BaLa in Cmmm, #65 was studied in HSE06, where its density of states within about 0.2 eV of the Fermi energy equals 1.350 states/eV per atom, its average electron speed at the Fermi level equals 2.866 10⁵ m/s, its Hill shear modulus equals 8.35 GPa, its aggregate Young's modulus Y (VRH) equals 21.28 GPa, its ν_VRH equals 0.274 and its vL (polycrystal) equals 2.391 km s⁻¹. Within PBEsol, YCu4Ga in Cmmm, #65 is found to have a density of states within about 0.2 eV of the Fermi energy of 0.480 states/eV per atom, a Hill shear modulus of 54.24 GPa, an aggregate Young's modulus Y (VRH) of 141.9 GPa, a direction-averaged Drude plasma frequency of 5.963 eV, a direction-averaged ρλ of 9.556 10⁻¹⁶ Ω m² and a ν_VRH of 0.308. Within LDA (VWN), CrB2 (chromium diboride) in R-3m, #166 (at the lattice parameters of MoB2) is found to have a density of states within about 0.2 eV of the Fermi energy of 0.545 states/eV per atom. RuCu3 in Cmmm, #65 was studied in TPSS, where its density of states within about 0.2 eV of the Fermi energy equals 0.366 states/eV per atom.